Within HSE06@PBE, the (100) face of orthorhombic zinc germanium dinitride (Pna21, No. 33) (8.2 Å thick film) is found to have a calculated E_g of 2.34 eV. Experimentally, bulk ZnGeN2 (Pna21) has a band gap of 3.2 eV.
Within optB88-vdW, Zr_{V} in rock-salt vanadium(IV) carbide (Fm-3m, No. 225) (1-in-16 replacement) is found to have a density of states N(E) averaged over approximately E_F ± 0.4 eV of 0.558 states/eV per atom.
Within PBE, Zn_{Al} in BAlP2 (P3m1, No. 156) (1-in-9 replacement) is found to have a lattice parameter along the a axis of 3.494 angstrom, a c-axis length of 6.045 angstrom, an average distance from the impurity site to the 4 nearest atoms of 2.293 angstrom and a volume change per atom of -1.021 %.
A neutral Ga vacancy in a sheet of InGaSe2 (48-atom cell) was studied in r²SCAN+D3(BJ)-ATM, where its maximum local spin moment equals 0.097 Bohr magnetons.